Calculated properties

Compound; Symmetry; Functional; Result
Ba2PtZn3Ga4; P-4m2; r²SCAN; "states at the Fermi level per eV per atom of its element (Ba 5d) 0.57; states at the Fermi level per eV per atom of its element (Pt 5d) 0.29; states at the Fermi level per eV per atom of its element (Zn 3d) 0.013; states at the Fermi level per eV per atom of its element (Ga 4s) 0.048; states at the Fermi level per eV per atom of its element (Ga 4p) 0.49"
Sc3Ni8Cu; R3m; r²SCAN; "states at the Fermi level per eV per atom of its element (Sc 3d) 0.33; states at the Fermi level per eV per atom of its element (Ni 3d) 0.79; states at the Fermi level per eV per atom of its element (Cu 3d) 0.071"